{"formula": "rhombohedral In4GaP2Sb3", "sg": "R3m", "xc": "SevenNet-l3i5+D3(BJ) (machine-learned potential)", "shear modulus (Hill average) [GPa]": 17.54, "Young's modulus (Hill average) [GPa]": 46.80, "elastic constant C11 [GPa]": 70.51, "elastic constant C12 [GPa]": 33.65, "elastic constant C13 [GPa]": 31.68, "elastic constant C33 [GPa]": 91.12}
{"formula": "hexagonal TiSiO4 (titanium orthosilicate)", "sg": "P63mc", "xc": "MACE-MPA-0 (machine-learned potential)", "volume [Å³ per atom]": 20.8}
{"formula": "ZrRu2Sn", "sg": "Fm-3m", "case": "+0.5% biaxial strain in the (001) plane", "xc": "r2SCAN meta-GGA", "lowest optical phonon at the zone centre (negative if imaginary) [cm⁻¹]": 182.6}
{"formula": "IrAg7", "sg": "Fm-3m", "case": "+3% biaxial strain in the (001) plane, other dimensions held", "xc": "GGA-PBEsol", "remark": "without LO-TO splitting", "top optical phonon [cm⁻¹]": 167}
{"formula": "LiAlO2", "sg": "R-3m", "xc": "DFT-LDA", "calculated band gap [eV]": 3.97}
{"formula": "monoclinic TiMoS3Se", "sg": "Cm", "case": "on the lattice of TiZrS3Se", "xc": "r²SCAN+rVV10", "net moment [μB per atom]": 0.33}
{"formula": "rhombohedral Zn2Ga3AlO8", "sg": "R-3m", "xc": "WC", "mean electron mass [electron masses]": 0.26}
{"formula": "monoclinic Mg5NbO6", "sg": "C2/m", "xc": "r2SCAN meta-GGA", "remark": "doubtful: a missing or small moment may come from starting with too little spin, or none", "density [g/cm³]": 4.387, "mean distance to the nearest neighbour [Å]": 2.076, "lattice constant a [Å]": 5.260, "lattice constant b [Å]": 9.080, "lattice constant c [Å]": 5.233, "β of the conventional cell [°]": 109.9}
{"formula": "orthorhombic AuAgIn3Sn", "sg": "Pmm2", "xc": "PET-MAD-S 1.6 (machine-learned potential)", "volume [Å³ per atom]": 24.3}
{"formula": "PtPdNi4", "sg": "F-43m", "xc": "GGA-PBEsol", "lowest optical phonon at the zone centre (negative if imaginary) [cm⁻¹]": 26.20}
{"formula": "Ca2P", "sg": "Pnnm", "case": "on the lattice of Sr2P", "xc": "GAM", "density of states within about 0.2 eV of the Fermi level [states/eV per atom]": 0.889}
{"formula": "orthorhombic Ru5Ag3", "sg": "Amm2", "case": "on the lattice of Ru5Rh3", "xc": "r2SCAN meta-GGA", "resistivity at 300 K [μΩ cm]": 51.6}
{"formula": "monoclinic ZnTeO4", "sg": "P2/c", "case": "+2.4% biaxial strain in the (010) plane", "xc": "r²SCAN+D3(BJ)-ATM+SOC", "energy relative to the unstrained cell [meV/atom]": 10.87, "mean in-plane stress, positive in tension [GPa]": 6.431}
{"formula": "RbHI2", "sg": "I4/mcm", "xc": "GGA-PBEsol", "elastic constant C13 [GPa]": 5.94, "elastic constant C33 [GPa]": 11.58, "elastic constant C44 [GPa]": 4.14, "Poisson's ratio (Hill average)": 0.277, "longitudinal speed of sound in a polycrystal [km/s]": 2.077, "transverse speed of sound in a polycrystal [km/s]": 1.153}
{"formula": "MnFe2Si", "sg": "Fm-3m", "case": "+0.75% uniaxial strain along [001]", "xc": "MS0", "calculated band gap [eV]": 0.00}
{"formula": "trigonal HfZr3Se6Te2", "sg": "P3m1", "xc": "HSE06+D3(BJ)", "volume [Å³ per atom]": 24.8}
{"formula": "BeO", "sg": "P42/mnm", "xc": "HSE06 hybrid DFT", "calculated band gap [eV]": 9.10, "lab value": "BeO (P63mc): band gap = 10.4 eV"}
{"formula": "Al2LaPtGa", "sg": "I4mm", "xc": "GGA-PBEsol", "density of states within about 0.2 eV of the Fermi level [states/eV per atom]": 0.495, "shear modulus (Hill average) [GPa]": 49.33, "Young's modulus (Hill average) [GPa]": 127.2, "elastic constant C11 [GPa]": 164.5, "elastic constant C12 [GPa]": 48.95, "elastic constant C13 [GPa]": 78.54}
{"formula": "tetragonal Co2ZrGe2", "sg": "I4/mmm", "case": "+1.6% biaxial strain in the (110) plane", "xc": "HSE06 hybrid DFT", "volume [Å³ per atom]": 14.5}
{"formula": "monoclinic GeZrSnO6", "sg": "Cm", "xc": "BEEF-vdW", "mean electron mass [electron masses]": 0.39}
{"formula": "trigonal InGa3Te2S2", "sg": "P3m1", "case": "at 3 GPa", "xc": "HSE06+D3(BJ)", "volume [Å³ per atom]": 23.9}
{"formula": "trigonal In3N2P", "sg": "P3m1", "case": "+2% uniaxial strain along [11-20]", "xc": "GGA-PBEsol", "density of states within about 0.4 eV of the Fermi level [states/eV per atom]": 0.075, "energy relative to the unstrained cell [meV/atom]": 2.496, "uniaxial stress, positive in tension [GPa]": 2.124}
{"formula": "rhombohedral Hf2Ti3Mn", "sg": "R-3m", "xc": "HSE06 hybrid DFT", "bulk modulus [GPa]": 130}
{"formula": "HfZrCSe", "sg": "P-6m2", "case": "on the lattice of HfZrCS", "xc": "r2SCAN meta-GGA", "resistivity at 300 K [μΩ cm]": 14.1}
{"formula": "tetragonal Nb5Ru", "sg": "P4/mmm", "case": "-0.8% uniaxial strain along [100]", "xc": "DFT-LDA", "calculated band gap [eV]": 0.00}
{"formula": "monoclinic Sn2PtS3Se3", "sg": "Cm", "case": "+1% biaxial strain in the (001) plane", "xc": "rVV10", "energy relative to the unstrained cell [meV/atom]": 1.777, "mean in-plane stress, positive in tension [GPa]": 1.188}
{"formula": "hexagonal MgNb2B6", "sg": "P6/mmm", "xc": "r²SCAN+rVV10", "volume [Å³ per atom]": 9.2}
{"formula": "tetragonal Ca8SnGeP2", "sg": "I4/mmm", "case": "at 2 GPa", "xc": "DFT-LDA", "volume [Å³ per atom]": 27.1}
{"formula": "monoclinic ordered Ga0.4Al0.6As", "sg": "Cm", "case": "-0.8% uniaxial strain along [100]", "xc": "r2SCAN meta-GGA", "lowest optical phonon at the zone centre (negative if imaginary) [cm⁻¹]": 75.94}
{"formula": "tetragonal ScGa2AlN4", "sg": "P-4m2", "case": "-1% biaxial strain in the (110) plane", "xc": "HSE06 hybrid DFT", "calculated band gap [eV]": 3.52}
{"formula": "orthorhombic LaSCl (lanthanum sulfide chloride)", "sg": "Pnma", "xc": "GGA-PBEsol", "highest zone-centre vibration of the computed cell [cm⁻¹]": 268.6}
{"formula": "Ag2GaInO4", "sg": "P-3m1", "xc": "GGA-PBEsol", "energy of formation [eV per atom]": -1.17}